Calculated properties

1. a-SiO₂ with a surface OH coverage of 4.1 per nm², isopropoxodimethylaluminium adsorbed on a full inhibitor layer of (dimethylamino)trimethylsilane (bound by SiMe3(NMe2) + H* → SiC3H9* + C2H7N; 2.8 per nm²), less one molecule per cell,, 1.45 nm² periodic slab model: transition-state theory on r²SCAN+rVV10 (remark: not checked against measurements; one patch of a glass that a learned potential made; the slab has a lower form; with estimated vibrations) activation energy for molecular desorption from the Arrhenius equation at 250 °C 1.09 eV, log10 A (s⁻¹), molecular desorption, 250 °C 20.0, log10 k_des (k_des in s⁻¹) for desorption of the intact molecule at 150 °C 7.0, log10 k_des (k_des in s⁻¹) for desorption of the intact molecule at 250 °C 9.5, log10 k_des (k_des in s⁻¹) for desorption of the intact molecule at 350 °C 11.2
2. pristine Mo(110), Mo(CO)6 adsorbed on a full inhibitor layer of CF3COOH (bound by CF3COOH → C2OF3* + O* + ½ H2; 3.9 per nm²), less one molecule per cell,, 1.54 nm² periodic slab model: transition-state theory on rev-vdW-DF2//r²SCAN+rVV10 (remark: not checked against measurements; with estimated vibrations) activation energy for molecular desorption from the Arrhenius equation at 250 °C 0.47 eV, log10 k_des (k_des in s⁻¹) for desorption of the intact molecule at 150 °C 10.8, log10 k_des (k_des in s⁻¹) for desorption of the intact molecule at 250 °C 11.9, log10 k_des (k_des in s⁻¹) for desorption of the intact molecule at 350 °C 12.6
3. pristine Ru(0001), tetrakis(ethylmethylamido)hafnium adsorbed on a full inhibitor layer of trimethoxy(propyl)silane (bound by Si(nPr)(OMe)3 → SiC6H15O3* + ½ H2; 1.9 per nm²), less one molecule per cell,, 1.57 nm² periodic slab model: transition-state theory on r²SCAN+rVV10 (remark: not checked against measurements; the inhibitors move aside, over an unknown barrier; with estimated vibrations) activation energy for molecular desorption from the Arrhenius equation at 250 °C 2.42 eV, log10 A (s⁻¹), molecular desorption, 250 °C 23.8, log10 k_des (k_des in s⁻¹) for desorption of the intact molecule at 150 °C -5.0, log10 k_des (k_des in s⁻¹) for desorption of the intact molecule at 250 °C 0.5, log10 k_des (k_des in s⁻¹) for desorption of the intact molecule at 350 °C 4.2
4. pristine W(110), pentanenitrile adsorbed, 1.13 nm² periodic slab model: transition-state theory on optB88-vdW//r²SCAN+rVV10 (remark: not checked against measurements) activation energy for molecular desorption from the Arrhenius equation at 250 °C 3.51 eV, log10 k_des (k_des in s⁻¹) for desorption of the intact molecule at 150 °C -22.9, log10 k_des (k_des in s⁻¹) for desorption of the intact molecule at 250 °C -14.8, log10 k_des (k_des in s⁻¹) for desorption of the intact molecule at 350 °C -9.4, log10 k_des (k_des in s⁻¹) for desorption of the intact molecule at 450 °C -5.5
5. pristine Pt(111), tetrakis(dimethylamido)hafnium adsorbed on a full inhibitor layer of ethanol (bound by EtOH → C2H5O* + ½ H2; 4.2 per nm²), less one molecule per cell,, 1.67 nm² periodic slab model: transition-state theory on r²SCAN+rVV10 (remark: not checked against measurements; with estimated vibrations) activation energy for molecular desorption from the Arrhenius equation at 250 °C 1.58 eV, log10 A (s⁻¹), molecular desorption, 250 °C 23.0, log10 k_des (k_des in s⁻¹) for desorption of the intact molecule at 150 °C 4.1, log10 k_des (k_des in s⁻¹) for desorption of the intact molecule at 250 °C 7.7, log10 k_des (k_des in s⁻¹) for desorption of the intact molecule at 350 °C 10.2
6. amorphous TiO2 with 4.1 OH per nm², bis(ethylbenzene)molybdenum adsorbed, 1.46 nm² cell: transition-state theory on HSE06-D3(BJ)//r²SCAN+rVV10 (remark: not checked against measurements; an electron probably moves on adsorption; one patch of a glass that a learned potential made; the adsorbed molecule is an ion) activation energy for molecular desorption from the Arrhenius equation at 250 °C 1.90 eV, log10 k_des (k_des in s⁻¹) for desorption of the intact molecule at 150 °C -4.2, log10 k_des (k_des in s⁻¹) for desorption of the intact molecule at 250 °C 0.1, log10 k_des (k_des in s⁻¹) for desorption of the intact molecule at 350 °C 3.1, log10 k_des (k_des in s⁻¹) for desorption of the intact molecule at 450 °C 5.2
7. bare TiN(100) slab, bis(ethylcyclopentadienyl)ruthenium adsorbed on a full inhibitor layer of butylamine (bound by BuNH2 → C4H10N* + ½ H2; 5.6 per nm²), less one molecule per cell,, 1.78 nm² periodic slab model: transition-state theory on optB88-vdW//r²SCAN+rVV10 (remark: not checked against measurements; with estimated vibrations) activation energy for molecular desorption from the Arrhenius equation at 250 °C 1.02 eV, log10 k_des (k_des in s⁻¹) for desorption of the intact molecule at 150 °C 6.0, log10 k_des (k_des in s⁻¹) for desorption of the intact molecule at 250 °C 8.4, log10 k_des (k_des in s⁻¹) for desorption of the intact molecule at 350 °C 10.0
8. pristine Cu(111), trichloro(cyclopentadienyl)hafnium adsorbed on a full inhibitor layer of acetylacetone (enol) (bound by Hacac → C5H7O2* + ½ H2; 2.7 per nm²), 1.48 nm² periodic slab model: transition-state theory on optB88-vdW//r²SCAN+rVV10 (remark: not checked against measurements; it binds more strongly between the inhibitors; rates may be too high at low temperature; the inhibitors move aside, over an unknown barrier; with estimated vibrations) activation energy for molecular desorption from the Arrhenius equation at 250 °C 0.75 eV, log10 k_des (k_des in s⁻¹) for desorption of the intact molecule at 150 °C 9.3, log10 k_des (k_des in s⁻¹) for desorption of the intact molecule at 250 °C 11.0, log10 k_des (k_des in s⁻¹) for desorption of the intact molecule at 350 °C 12.1
9. a-Ta₂O₅ with a surface OH coverage of 4.7 per nm², HfCl4 adsorbed on a full inhibitor layer of trimethoxy(propyl)silane (bound by Si(nPr)(OMe)3 + H* → SiC5H13O2* + CH4O; 1.6 per nm²), less one molecule per cell,, 1.27 nm² periodic slab model: transition-state theory on rev-vdW-DF2//r²SCAN+rVV10 (remark: not checked against measurements; one patch of a glass that a learned potential made; the slab has a lower form; with estimated vibrations) activation energy for molecular desorption from the Arrhenius equation at 250 °C 1.51 eV, log10 k_des (k_des in s⁻¹) for desorption of the intact molecule at 150 °C 0.7, log10 k_des (k_des in s⁻¹) for desorption of the intact molecule at 250 °C 4.1, log10 k_des (k_des in s⁻¹) for desorption of the intact molecule at 350 °C 6.5
10. bare C54 TiSi₂(001) surface, Hf(NO3)4 adsorbed, 1.57 nm² periodic slab model: transition-state theory on r²SCAN+rVV10 (remark: not checked against measurements; a lower, reacted state exists; a structure isn't fully relaxed; includes a rearrangement of the surface; the slab has a lower form) activation energy for molecular desorption from the Arrhenius equation at 250 °C 3.85 eV, log10 A (s⁻¹), molecular desorption, 250 °C 19.6, log10 k_des (k_des in s⁻¹) for desorption of the intact molecule at 150 °C -26.2, log10 k_des (k_des in s⁻¹) for desorption of the intact molecule at 250 °C -17.4, log10 k_des (k_des in s⁻¹) for desorption of the intact molecule at 350 °C -11.5, log10 k_des (k_des in s⁻¹) for desorption of the intact molecule at 450 °C -7.3
11. amorphous HfO₂ with no terminating surface groups, MoO2Cl2 adsorbed on a full inhibitor layer of butanethiol (bound by BuSH → C4H9S* + H*; 0.8 per nm²), 1.19 nm² periodic slab model: transition-state theory on r²SCAN+rVV10 (remark: not checked against measurements; one patch of a glass that a learned potential made; with estimated vibrations) activation energy for molecular desorption from the Arrhenius equation at 400 °C 2.44 eV, log10 A (s⁻¹), molecular desorption, 400 °C 18.6, log10 k_des (k_des in s⁻¹) for desorption of the intact molecule at 250 °C -4.8, log10 k_des (k_des in s⁻¹) for desorption of the intact molecule at 400 °C 0.4, log10 k_des (k_des in s⁻¹) for desorption of the intact molecule at 550 °C 3.7
12. W native oxide, modeled as a-WO₃ with 4.1 OH/nm², bis(ethylcyclopentadienyl)ruthenium adsorbed on a full inhibitor layer of bis(dimethylamino)dimethylsilane (bound by SiMe2(NMe2)2 + 2 H* → SiC4H13N* + C2H7N; 2.0 per nm²), 1.46 nm² periodic slab model: transition-state theory on rev-vdW-DF2//r²SCAN+rVV10 (remark: not checked against measurements; one patch of a glass that a learned potential made; with estimated vibrations) activation energy for molecular desorption from the Arrhenius equation at 250 °C 0.59 eV, log10 k_des (k_des in s⁻¹) for desorption of the intact molecule at 150 °C 11.2, log10 k_des (k_des in s⁻¹) for desorption of the intact molecule at 250 °C 12.6
13. hydroxylated m-ZrO₂(1̄11) slab carrying 4.5 bridging OH per nm², tetrakis(dimethylamido)zirconium adsorbed on a full inhibitor layer of bis(dimethylamino)dimethylsilane (bound by SiMe2(NMe2)2 + H* → SiC4H12N* + C2H7N; 2.3 per nm²), less one molecule per cell,, 1.33 nm² periodic slab model: transition-state theory on r²SCAN+rVV10 (remark: not checked against measurements; with estimated vibrations) activation energy for molecular desorption from the Arrhenius equation at 250 °C 1.99 eV, log10 A (s⁻¹), molecular desorption, 250 °C 25.2, log10 k_des (k_des in s⁻¹) for desorption of the intact molecule at 150 °C 1.5, log10 k_des (k_des in s⁻¹) for desorption of the intact molecule at 250 °C 6.1, log10 k_des (k_des in s⁻¹) for desorption of the intact molecule at 350 °C 9.1
14. pristine Co(0001), tricarbonyl(trimethylenemethane)ruthenium adsorbed on a full inhibitor layer of acetylacetone (enol) (bound by Hacac → C5H7O2* + ½ H2; 2.7 per nm²), less one molecule per cell,, 1.47 nm² periodic slab model: transition-state theory on r²SCAN+rVV10 (remark: not checked against measurements; the inhibitors move aside, over an unknown barrier; with estimated vibrations) activation energy for molecular desorption from the Arrhenius equation at 250 °C 2.16 eV, log10 A (s⁻¹), molecular desorption, 250 °C 18.2, log10 k_des (k_des in s⁻¹) for desorption of the intact molecule at 150 °C -7.6, log10 k_des (k_des in s⁻¹) for desorption of the intact molecule at 250 °C -2.7, log10 k_des (k_des in s⁻¹) for desorption of the intact molecule at 350 °C 0.7
15. amorphous Al2O3 with 7.2 OH per nm², MoCl5 adsorbed on a full inhibitor layer of ethanethiol (bound by EtSH + OH* → C2H5S* + H2O; 4.5 per nm²), 1.11 nm² cell: transition-state theory on rev-vdW-DF2//r²SCAN+rVV10 (remark: not checked against measurements; one patch of a glass that a learned potential made; the slab has a lower form; with estimated vibrations) activation energy for molecular desorption from the Arrhenius equation at 400 °C 0.94 eV, log10 k_des (k_des in s⁻¹) for desorption of the intact molecule at 250 °C 10.3, log10 k_des (k_des in s⁻¹) for desorption of the intact molecule at 400 °C 12.4
16. amorphous Si₃N₄ with 4.3×10¹⁴ cm⁻² NH₂ and 4.3×10¹⁴ cm⁻² NH, HfCl4 adsorbed on a full inhibitor layer of HCOOH (bound by HCOOH + NH2* → CHO2* + NH3; 4.3 per nm²), less one molecule per cell,, 1.16 nm² periodic slab model: transition-state theory on r²SCAN+rVV10 (remark: not checked against measurements; one patch of a glass that a learned potential made; the slab has a lower form; with estimated vibrations) activation energy for molecular desorption from the Arrhenius equation at 250 °C 1.61 eV, log10 A (s⁻¹), molecular desorption, 250 °C 17.9, log10 k_des (k_des in s⁻¹) for desorption of the intact molecule at 150 °C -1.4, log10 k_des (k_des in s⁻¹) for desorption of the intact molecule at 250 °C 2.3, log10 k_des (k_des in s⁻¹) for desorption of the intact molecule at 350 °C 4.8